Simulation summary

## tetragonal Ba₄SbPO [I4mm]
HSE06 results
high-frequency dielectric constant: 7.21
refractive index n: 2.69
birefringence magnitude: 0.048
reflectance R (hν < Eg): 0.209
electronic contribution to the polarizability: 38.3 Å³ per formula unit

## orthorhombic Sr₄BiSbO [Cmcm]
r2SCAN and r2SCAN+rVV10 results
high-frequency dielectric constant: 7.62
refractive index n: 2.76
birefringence magnitude: 0.102
reflectance R (hν < Eg): 0.219
electronic contribution to the polarizability: 35.3 Å³ per formula unit
largest ωLO among the polar modes: 337 1/cm

## AgNO3 [R3m]
r2SCAN results
remark: has imaginary modes
high-frequency dielectric constant: 3.30
refractive index n: 1.82
birefringence magnitude: 0.330
reflectance R (hν < Eg): 0.084
electronic contribution to the polarizability: 6.32 Å³ per formula unit
largest ωLO among the polar modes: 1430 1/cm
experiment: AgNO3 (Pbca): refractive index 1.744 (293 K)

## tetragonal Ba₂ZrVO₆ [I4/mmm]
r2SCAN+U and HSE06 results
high-frequency dielectric constant: 4.96
ionic part of the relative permittivity: 73.7
refractive index n: 2.23
birefringence magnitude: 0.063
reflectance R (hν < Eg): 0.145
electronic contribution to the polarizability: 18.4 Å³ per formula unit

## monoclinic Co₃(C₄O₄)₂(OH)₂ [C2/m]
HSE06 results
high-frequency dielectric constant: 2.78
refractive index n: 1.67
birefringence magnitude: 0.143
reflectance R (hν < Eg): 0.062
electronic contribution to the polarizability: 29.1 Å³ per formula unit

## β-NaFeO2-type CdGeN₂
r2SCAN results
high-frequency dielectric constant: 6.10
ionic part of the relative permittivity: 5.27
refractive index n: 2.47
birefringence magnitude: 0.039
reflectance R (hν < Eg): 0.179
electronic contribution to the polarizability: 7.88 Å³ per formula unit

## triclinic NiGaO₃ [P1̄]
r2SCAN+U and HSE06 results
high-frequency dielectric constant: 5.94
ionic part of the relative permittivity: 6.93
refractive index n: 2.44
birefringence magnitude: 0.413
reflectance R (hν < Eg): 0.175
electronic contribution to the polarizability: 7.01 Å³ per formula unit

## perovskite LaZrO₂N
HSE06 results
high-frequency dielectric constant: 5.78
refractive index n: 2.40
birefringence magnitude: 0.185
reflectance R (hν < Eg): 0.170
electronic contribution to the polarizability: 10.3 Å³ per formula unit